crystal	functional	remark	segregation energy relative to the same defect in bulk TiN (negative = favourable) [eV]
diffusion of the pair of substitutional C and a vacancy on N sites along the Σ13 (510)[001] symmetric tilt grain boundary in rock-salt TiN	RPBE	not checked against measurements	-0.12